Computed values

CH2CNHCH adsorbed on Ni(111) by rev-vdW-DF2 → d_min(C–Ni), adsorbate C to surface Ni 1.87 Å, d_min(N–Ni), adsorbate N to surface Ni 2.17 Å, longest C-H bond length in the adsorbate 1.11 Å, longest C-N bond length in the adsorbate 1.41 Å, nitrogen–hydrogen bond length in the adsorbate 1.03 Å, intramolecular C–C bond length of the adsorbed species 1.43 Å